r2SCAN+rVV10 predicts that a full inhibitor layer of pentanenitrile (bound by BuCN → C5H8N* + ½ H2) on clean (0001) facet of Ru (1.57 nm² slab cell, inhibitor loading 2.5 molecules/nm²) has a vacuum level relative to the Fermi level, E_vac − EF of 3.71 eV.
HSE predicts that the vacancy-N pair (V(C)–N(C)) in 4H-SiC (P63mc) (lowest-energy configuration for each charge state) (remark: not checked against measurements) has a defect relaxation volume for q = 0 of -2.8 Å³, a slope of the defect formation energy versus biaxial strain in the (001) plane (tensile positive) for charge state 0 of 294 meV/%, a dE_f/dε for uniaxial stress ∥ [100] (ε > 0 in tension, q = 0, min. over orientations) of -3 meV/% and a strain derivative of the defect formation energy for uniaxial stress along [100] (tensile strain positive), charge state 0, maximum over defect orientations of 176 meV/%.
r²SCAN gives an O atom (bonded to 3 In and 1 Zn; 2.83 Å from the defect) at an O vacancy (charge +2; the missing O was bonded to 4 In; nearest metals In at 2.1 Å, In at 2.2 Å, In at 2.6 Å, In at 2.9 Å and In at 3.5 Å) in amorphous In-Ga-Zn oxide (In:Ga:Zn = 2:1:1) (remark: not checked against measurements; a learned potential made the glass; without the cell's charged background, about 0.2 eV higher per unit of positive charge; with the core hole its sign may differ) an O 1s BE shift (initial state only) vs. mean O BE of the defect-free film of 0.43 eV and a ΔEB(O 1s, initial state) with respect to the same site in the defect-free cell of 0.16 eV.
PBE0-D3(BJ)//ωB97X-D3(BJ) predicts that SiCl4 + H2O → SiCl3OH + HCl (gas-phase protonolysis) has a ΔHr(T = 298 K) of -15.9 kJ mol⁻¹.